First-principles data

Task: estimate the HSE result for the (11-20) hexagonal Cu<sub>2</sub>Co surface in P-6m2, No. 187 (4.9 Å thick) (remark: doubtful).
Answer: spin polarization near the Fermi level -5.94 %

Q: What does r2SCAN+D3(BJ)-ATM give for the (100) surface of BaIn2Te4 in I422 (4.2 Å film)?
A: The CBM depth below vacuum is 3.6 eV.

Task: estimate the r²SCAN result for the (1 1 0) tetragonal MoTi<sub>2</sub>Mg surface in P4/mmm, No. 123 (11.4 Å thick).
Answer: mean density of states in a window of roughly ±0.2 eV centred on E<sub>F</sub> 1.191 states/eV per atom

Task: estimate the PBEsol+DMFT result for tetragonal AlNiCoRu in I-4m2, No. 119.
Answer: maximum long-time d-shell magnetic moment in the paramagnetic phase 0.729 Bohr magnetons, largest instantaneous d-shell magnetic moment 1.581 Bohr magnetons and ratio of the quasiparticle effective mass to the band mass 1.750

Task: estimate the DFT-LDA result for the (001) surface of LaCoGe2 in Cmcm (8.4 Å film) (remark: doubtful: it includes the strain energy of another functional's geometry).
Answer: surface energy per unit area 1.4 J m-2

Q: What does HISS give for a Ga<sub>Sn</sub> center in rhombohedral SnAg<sub>3</sub>Se<sub>3</sub> in R-3, No. 148 (site fraction 1/4) (remark: doubtful: the cells may differ in a second way, such as a distortion that only some of them made, so their differences needn't come from the stated change)?
A: The mean density of states in a window of roughly ±0.4 eV centred on E<sub>F</sub> is 0.147 states/eV per atom.

Q: What does HSE12s give for an Al-for-Ni substitution in hexagonal perovskite BaNiO3 (1-in-6 replacement)?
A: The calculated largest E<sub>g</sub> near the Fermi energy is 2.864 eV, the calculated E<sub>gap</sub> (HOMO-LUMO) is 0.550 eV, the net μ<sub>spin</sub> per cell is 1 Bohr magnetons and the largest on-site spin moment is 0.189 Bohr magnetons.

Q: What does DFT-LDA give for a neutral Pt<sub>In</sub> center (site 2 of 2) in tetragonal In<sub>3</sub>PtTi<sub>12</sub> in P4/mmm, No. 123 (supercell size: 32 atoms)?
A: The mean density of states in a window of roughly ±0.4 eV centred on E<sub>F</sub> is 1.474 states/eV per atom.

Task: estimate the HSE result for an In<sub>Al</sub> center (site 1 of 3) in orthorhombic Al<sub>8</sub>CoHf<sub>2</sub> in Cmmm, No. 65 (site fraction 1/24).
Answer: energy of substitution 0.7 eV

Q: What does r²SCAN give for a Cd<sub>Sn</sub> center in rutile SnO<sub>2</sub> (site fraction 1/8)?
A: The length of lattice vector a is 4.785 Å, the c lattice constant is 3.223 Å, the avg. dopant–NN distance (6 neighbors) is 2.160 Å and the atomic volume change ΔΩ/Ω<sub>0</sub> is 1.742 %.

Task: estimate the r2SCAN+SOC result for hexagonal In<sub>9</sub>Ir<sub>2</sub>Ba in P6/mmm, No. 191.
Answer: mean density of states in a window of roughly ±0.4 eV centred on E<sub>F</sub> 0.209 states/eV per atom

Q: What does GGA-PBEsol give for the (11-20) trigonal Sn<sub>2</sub>Ge<sub>3</sub>C surface in P3m1, No. 156 (5.9 Å thick)?
A: The work function φ is 4.4 eV.

Q: What does r²SCAN give for a Si<sub>C</sub> center (4-fold site) in monoclinic CaC<sub>2</sub>-III (site fraction 1/48)?
A: The energy of substitution is 2.5 eV.

Q: What does MACE-MPA-0 (machine-learned potential) give for a N<sub>P</sub> center (site 1 of 2) in monoclinic ordered Ga<sub>0.5</sub>Al<sub>0.5</sub>P<sub>0.5</sub>Sb<sub>0.5</sub> in Pm, No. 6 (site fraction 1/8)?
A: The energy of substitution is 0.7 eV.

Q: What does r²SCAN give for a two-dimensional (2D) nanosheet of H<sub>4</sub>NBr phase III (2L)?
A: The CBM depth below vacuum is 2.4 eV.

Task: estimate the HSE result for the (11-20) rhombohedral Sn<sub>2</sub>Pb<sub>3</sub>STe<sub>4</sub> surface in R3m, No. 160 (8.9 Å thick).
Answer: calculated direct gap E<sub>g</sub>,dir 1.461 eV